compound	space group	system	functional	remark	result
amorphous InGaZnO4 of low density (5.24 g/cm³)	-	O atom (neighbours Zn at 1.96 Å (which has 4 O), Zn at 1.98 Å (4 O), In at 2.19 Å (6 O), In at 2.22 Å (4 O); 2.51 Å from the defect) at an O vacancy (charge 0; the missing O was bonded to 2 In and 1 Zn; nearest metals In at 1.6 Å, In at 1.7 Å, Zn at 2.2 Å, Ga at 3.2 Å and Zn at 3.3 Å), 1 eV broadening, energy scale calibrated to ZnO's measured peak	r²SCAN with a full core hole	not checked against measurements; a learned potential made the glass	peak cross-section of the O K-edge absorption (1st of 2 peaks) 1.00 Mb; peak cross-section of the O K-edge absorption (2nd of 2 peaks) 0.77 Mb
beta-gallia	-	F_O-V_Ga, charge +1, spin 3/2, on the Ga site with 4 O at a mean 1.84 Å and the O site with 3 Ga at a mean 1.91 Å, about Cs symmetry, nucleus: O with 2 Ga at 1.87 to 1.99 Å, with the most spin, mean of 2 alike	r²SCAN on HSE06 geometries	the ground state is unsure	quadrupole coupling eQVzz/h of ¹⁷O -12.1 MHz; net spin on the atom (in its Voronoi cell) 0.840 electrons
cubic boron monoarsenide	F4̄3m	Wᵢ center	r²SCAN with HSE06 band edges	a lower state may be missing	zero phonon line (electron capture at charge +1) 1.13 eV; relaxation energy (electron capture at charge +1) 0.15 eV; mean phonon energy (electron capture at charge +1) 39 meV; lower bound on the Huang Rhys factor (electron capture at charge +1) 3.8; classical barrier to nonradiative capture (electron capture at charge +1) 1.65 eV; emission width at 300 K (electron capture at charge +1) 0.22 eV
gaseous ZnH(OEt)⁻	-	doublet, anion of: ethoxohydridozinc	ωB97X-D3(BJ)	the ion is at best metastable	Zn-H distance (center to ligand) 1.628 Å; Zn-O distance 1.904 Å; H-Zn-O angle 121 degrees
beta-lithium aluminide	Fd3̄m	-	PBEsol + Boltzmann transport	the same calculation in r2SCAN missed its lab check	phonon-limited resistivity at 295 K 33.7 μΩ cm; phonon-limited resistivity at 373 K 42.6 μΩ cm; phonon-limited resistivity at 673 K 64.7 μΩ cm
H₂SO₄-mediated Si–O bond hydrolysis in SiF₃–OSi(OH)₃ (SiO₂ cluster model) in water	-	3 further explicit waters, etchant at 1 mol/L, its parts already together, associative path	r²SCAN-D4/SMD//B3LYP-D4	this method missed its lab check; no saddle was found, so a constrained structure stands in for it	Gibbs energy of the first transition state relative to the separated reactants (Si-O forms, 25 °C) 22.6 kJ/mol
H–Ge(100)(2×1) with one Ge–H bond per dimer atom	-	band of the Ge-N stretch of N bonded to two C and Ge (mixed with the skeletal bend at N bonded to two C and Ge; one mode per cell) at the reacting site after the step Ge-H* + SiMe3(NMe2) → Ge-NMe2* + SiHMe3, 1.3 nm² cell	DFT (PBEsol)	the product may have lower forms	harmonic wavenumber 545 cm-1
CsCl-type NiAl(110) with 7.5 C atoms per nm², deposited at random and annealed	-	mean of 2 samples, 93 Å² surface cell	PBEsol + Boltzmann transport	the same calculation in r2SCAN missed its lab check on pure metals	diffuseness 1 - p of electron scattering (share of drift momentum lost, 0 if specular) 1.060; added resistivity times thickness per surface of a thick film (averaged over current directions) 14.59 μΩ cm nm; added resistivity times thickness per surface of a thick film (current along [001]) 10.01 μΩ cm nm; added resistivity times thickness per surface of a thick film (current along [1-10]) 19.21 μΩ cm nm
gas-phase dissociation Rh(CO)(PMe3) → Rh(PMe3) + CO	-	-	B2GP-PLYP-D3(BJ)//ωB97X-D3(BJ)	not checked against measurements	bond dissociation energy at 0 K 1.90 eV
reactant adduct in the vapor-phase protolysis step MoCl₄ + HCOOH → Mo(HCOO)Cl₃ + HCl	-	triplet	r²SCAN-D4//ωB97X-D3(BJ)	not checked against measurements	enthalpy at 298 K relative to the separated reactants -67.0 kJ/mol
otherwise clean Si(001)-2×1	-	reaction SiH2* → SiH* + H* (decomposition of an adsorbed fragment; the group's H moves to a surface Si atom that is bonded to its site) bridging neighbouring atoms of two dimers in one row (Si and Ge), 2.36 nm² cell	r²SCAN+rVV10	not checked against measurements; a state with two lone dangling bonds may have a lower, spin-polarized form	reaction energy 0.16 eV
the first transition state in the aqueous cleavage of the Si-O bond of Si(OH)-O at a corner of the cube Si8O12, whose other corners bear H (a cluster model of SiO2) by HF	-	3 further explicit waters, etchant at 1 mol/L, associative path; at this point: Si-F forms	B3LYP-D4/C-PCM	-	Si-O distance (bond to the leaving group) 1.633 Å; magnitude of the imaginary frequency 122 cm-1; Si-F distance (forming bond) 2.228 Å; angle between the forming bond and the bond to the leaving group 80 degrees
bare Cu(111) substrate	-	ordered monolayer of the thiol C10H5F17S (R-SH → RS* + ½ H2, R = 1H,1H,2H,2H-perfluorodecyl), 3.04 molecules per nm², 1 per cell	BEEF-vdW on rev-vdW-DF2 geometries	not checked against measurements	work function of the uncoated surface 4.98 eV
CoO_ads → Co_ads + O_ads on the (0001) surface of cobalt	-	-	harmonic transition-state theory on rev-vdW-DF2	this method missed its lab check on barriers; the saddle has no imaginary mode on a rigid slab	log10 of the forward rate constant in s⁻¹ (200 °C) 11.9; log10 of the forward rate constant in s⁻¹ (300 °C) 12.0; log10 of the forward rate constant in s⁻¹ (400 °C) 12.0; log10 of the backward rate constant in s⁻¹ (300 °C, per site at unit coverages) 9.9
MoBr₄* on Mo(321)	-	-	detailed balance with unit sticking on optB88-vdW//rev-vdW-DF2	the same calculation in rev-vdW-DF2 missed its lab check on binding energies	log10 of the desorption rate constant in s⁻¹ (200 °C) -50.0; log10 of the desorption rate constant in s⁻¹ (300 °C) -38.2; log10 of the desorption rate constant in s⁻¹ (400 °C) -29.9
a free-standing (01-11) film of 4 cation layers cut from hexagonal (P-3m1) La2O3	-	indexed on a 3.9 × 3.9 × 6.1 Å cell, bare	r²SCAN+rVV10	not checked against measurements	surface stress along the cell's 3.93 Å edge (positive if tensile) 2.09 N/m; surface stress perpendicular to the cell's 3.93 Å edge (positive if tensile) 1.22 N/m; magnitude of the shear surface stress along the cell's 3.93 Å edge 0.00 N/m
nickel monotelluride	R3̄m	r2SCAN structure	r²SCAN + Boltzmann transport with a constant relaxation time	this method missed its lab check on Hall coefficients for a constant mean free path; without dispersion, so weakly bound layers or chains may lie too far apart	ordinary weak-field Hall coefficient at 295 K (negative if electron-like) (field along a) 1.44 ×10⁻¹⁰ m³/C; ordinary weak-field Hall coefficient at 295 K (negative if electron-like) (field along c) 2.92 ×10⁻¹⁰ m³/C; ordinary weak-field Hall coefficient at 295 K (negative if electron-like) (averaged over directions) 1.93 ×10⁻¹⁰ m³/C
amorphous SiO₂ film surface with an areal OH density of 4.1/nm²	-	reaction Mo(CO)6 → Mo(CO)5* + CO at a full inhibitor layer of butylphosphonic acid (bound by BuPO3H2 + OH* → PC4H10O3* + H2O; 3.4 per nm²), less one molecule per cell,, 1.45 nm² cell	HSE06-D3(BJ)//r²SCAN+rVV10	not checked against measurements; from a constrained structure, not a true saddle; one patch of a glass that a learned potential made; the slab has a lower form	transition-state energy (relative to the separated reactants) 1.49 eV; activation barrier (from the adsorbed state) 2.40 eV; shift of the transition-state energy by the inhibitor (inhibited less uninhibited surface, each at its best site) 1.24 eV
gaseous ReBr2	-	name: rhenium dibromide	ωB97X-D3(BJ)	-	zero-point energy 0.038 eV
transition state of the gas-phase reaction Ru(C2H5)Cp(CO) + Si(OOH)(OSiH3)3 → RuH(OOSi(OSiH3)3)(C2H5)Cp(CO)	-	singlet path; second reactant: a molecular model of a hydroperoxide; surface modeled: silica	ωB97X-D3(BJ)	-	H-O distance (breaking bond) 1.38 Å; H-O Mayer bond order (breaking bond) 0.28; Ru-H distance (forming bond) 1.61 Å; Ru-H Mayer bond order (forming bond) 0.56; Ru-O distance (forming bond) 2.16 Å; Ru-O Mayer bond order (forming bond) 0.39
gas-phase reaction ZrCl3(NEt2) → ZrCl3(NHEt) + C2H4	-	-	PBE0-D3(BJ)	-	magnitude of the transition state's imaginary frequency 1707 cm-1; C-H distance in the transition state (breaking bond) 1.292 Å; N-C distance in the transition state (breaking bond) 2.274 Å; N-H distance in the transition state (forming bond) 1.528 Å
LuCd₂	P6/mmm	-	LAK	not checked against measurements; the lattice has imaginary phonons at 295 K in one or more functionals	ballistic conductance per area (across the (0001) plane) 0.820 ×10¹⁵ S/m²; ballistic conductance per area (across the (10-10) plane) 0.588 ×10¹⁵ S/m²; ballistic conductance per area (across the (11-20) plane) 0.606 ×10¹⁵ S/m²; ballistic conductance per area (across the (10-11) plane) 0.790 ×10¹⁵ S/m²; ballistic conductance per area (mean over all planes) 0.706 ×10¹⁵ S/m²
pair of neutral As and Ba atoms in vacuum	-	lowest electronic state found, head-on collision, by centre-of-mass energy	scalar-relativistic ωB97M-V	not checked against measurements	distance of closest approach (at 1 eV) 2.123 Å; distance of closest approach (at 3 eV) 2.000 Å; distance of closest approach (at 10 eV) 1.775 Å; distance of closest approach (at 30 eV) 1.513 Å; distance of closest approach (at 100 eV) 1.203 Å; distance of closest approach (at 300 eV) 0.926 Å
amorphous indium zinc oxide with an atomic In:Zn ratio of 5:1	-	In atom (bonded to 4 O; 3.02 Å from the defect) at an O vacancy (charge +2; the missing O was bonded to 3 In and 1 Zn; nearest metals Zn at 2.5 Å, In at 2.6 Å, In at 2.7 Å, In at 2.7 Å and In at 3.0 Å)	DFT (r2SCAN)	not checked against measurements; a learned potential made the glass; without the cell's charged background, about 0.2 eV higher per unit of positive charge; with the core hole its sign may differ	initial-state In 1s binding-energy shift (relative to its element's mean in the defect-free film) 0.49 eV; initial-state In 1s binding-energy shift (relative to the same atom without the defect) 0.34 eV